Simulation summary

Q: What does PBEsol give for the neutral Co vacancy (next to 6 Co, 3 Ni and 3 Pd) in Co3PdNi2 (P-6m2, hexagonal) (supercell of 54 atoms)?
A: The average DOS within approximately ±0.4 eV of the Fermi level is 1.123 states/eV per atom, the spin polarisation near the Fermi level is -68.07 % and the highest spin moment of any atom is 1.824 Bohr magnetons.

Q: What does HSE06 give for lanthanum tantalate(001) (I41/a, tetragonal) (11.5-Å-thick slab)?
A: The specific surface energy is 0.73 J/m^2.